With hybrid DFT (HSE06), we obtain for a B_{Ge} center in quartz-type GeO₂ (with the pure elements as reservoirs) (remark: not checked against measurements) a formation energy with Fermi level in mid gap of 0.18 eV and a formation energy with Fermi level at valence band top (charge +1) of 0.17 eV.
Calculations on sigma-5 (210)[001] symmetric tilt grain boundary in fcc Rh with Zr impurity (one solute atom per 0.81 nm²) with RPBE (remark: the same calculation in r2SCAN missed its lab check) yield a segregation energy from a substitutional site in bulk Rh (negative if bound) (most stable site) of -0.57 eV.
Calculations on the gas-phase ligand exchange RuCl2(CO)3 + Al(CH3)3 → Ru(CH3)Cl(CO)3 + Al(CH3)2Cl with r2SCAN-D4//ωB97X-D3(BJ) (remark: not checked against measurements) yield a reaction enthalpy at 298 K of -80.2 kJ/mol.
With harmonic transition-state theory on optB88-vdW//rev-vdW-DF2, we obtain for the NH₃* → NH₂* + H* step on the (10-15) facet of Ru precovered with 1.2 DMBD per nm² (1.69 nm² cell, dmbd: 2,3-dimethylbutadiene) (remark: the same calculation in rev-vdW-DF2 missed its lab check on clean surfaces' barriers; any barrier to entering the layer is left out) a log10 of the reaction probability per collision from the gas (300 °C, if the layer doesn't block it) of 0.0.
With HSE06 on r2SCAN geometries, we obtain for an In atom (with a share of the trapped electrons; neighbours O at 2.11, 2.14, 2.26 and 2.46 Å; nearest metal In at 2.83 Å; 1.69 Å from the defect) at an O vacancy with one H 4.6 Å away (charge -1; as H on metal; the missing O was bonded to 3 In and 1 Zn; the metals nearest to the vacant site are In at 1.7 Å, In at 2.3 Å, In at 2.5 Å, In at 2.5 Å and Zn at 3.5 Å) in amorphous oxide of In and Zn in the atomic ratio 1:1 (remark: such values missed their lab check, which had only other elements; a learned potential made the glass; it may ionize in a larger cell; metals trap two of the electrons, and in HSE06 such forms are almost never as stable as charge +1) a quadrupole coupling C_Q of ¹¹⁵In of -172 MHz and a field-gradient asymmetry η of 0.67.
With r2SCAN+rVV10//rev-vdW-DF2, we obtain for the reaction H2O2* → 2 OH* on Mo(110) precovered with 3.6 PF3 per nm² (1.12 nm² cell) (remark: the same calculation in rev-vdW-DF2 missed its lab check on clean surfaces' barriers; a lower path, on which other bonds change too, may exist; no saddle, as the path falls straight to the products; a reactant or product has no intact minimum) an energy of the proposed path's top above the separately adsorbed products of 5.90 eV and an energy of the proposed path's top relative to the gas-phase reactant of -1.11 eV.
With DFT (r2SCAN), we obtain for interstitial N in WSi2 [I4/mmm] (under 1 bar of N2, if no compound forms) (remark: not checked against measurements) a log10 of the solubility in N atoms per host atom (100 °C) of -48.2, a log10 of the solubility in N atoms per host atom (400 °C) of -28.8 and a log10 of the solubility in N atoms per host atom (800 °C) of -19.7.
With HSE06 on r2SCAN geometries, we obtain for an O atom (bonded to 1 In, 1 Ga and 1 Zn; 3.25 Å from the defect) at an O vacancy with one H 2.6 Å away (charge -1; as H on metal; the missing O was bonded to 3 In; the metals nearest to the vacant site are In at 1.5 Å, In at 2.0 Å, In at 2.3 Å, Ga at 3.1 Å and Zn at 3.2 Å) in amorphous InGaZnO_x (In/Ga/Zn molar ratio 2/3/1) (remark: such values missed their lab check; a learned potential made the glass; metals trap two of the electrons, and in HSE06 such forms are almost never as stable as charge +1) a quadrupole coupling C_Q of ¹⁷O of 5.84 MHz.
With HISS, we obtain for near-interface O vacancy in SiO₂/Si(001) (0.1 Å into the Si from interface 1, total charge 0, reaction: Si-Si + HF → Si-F + H-Si) (remark: one path at one site in one model; not checked against measurements) an energy of the initial state relative to the neutral site alone and HF in the gas of -0.28 eV, an energy of the transition state relative to the neutral site alone and HF in the gas of 1.39 eV and an energy of the final state relative to the neutral site alone and HF in the gas of -0.85 eV.
With RPBE ΔSCF on r2SCAN+rVV10 geometries, we obtain for a surface Ti atom (bonded to 5 N, and to N of the adsorbate; 0.2 Å above the adsorbate-free surface's top heavy atom) beside the adsorbed product of the step NH3 → NH2* + H* (NH3 dissociates at a bond to H) on bare TiN(100) (coverage 0.86 per nm²) (remark: its lab check passed, but had no case like this; the program warned about the relaxation's electronic state; its calibration, in a metal, may not carry over; the product may have lower forms) a core-level Ti 2p3/2 binding energy (from the Fermi level, calibrated to one measured line) of 455.33 eV.
With RPBE//r2SCAN+rVV10, we obtain for the removal of one surface atom as NH3(g) on restructured clean β-Si₃N₄(0001) after a surface hydrogen uptake of 9.3 atoms nm⁻² (1.50 nm² cell) (remark: not checked against measurements; a rebuilt layer, which a real surface needn't reach; an upper bound) a removal energy (at the easiest site found, with any ligands taken from the surface) of 4.24 eV.
Calculations on Se-doped InAlP₂ (P4̅m2), 3.12% Se_P, 6.8×10²⁰ cm⁻³ (ordered alloy, periodic array of neutral dopants, at the undoped r2SCAN lattice, no spin-orbit coupling) with HSE06 on r2SCAN geometries (remark: not checked against measurements) yield a shift of the valence band edge on doping (aligned at the host's cores) of -0.054 eV, a spectral weight kept by the valence band edge of 99 %, a share of the valence band edge on Se of 1.5 %, a shift of the conduction band edge on doping (aligned at the host's cores) of -0.078 eV, a spectral weight kept by the conduction band edge of 95 % and a share of the conduction band edge on Se of 2.3 %.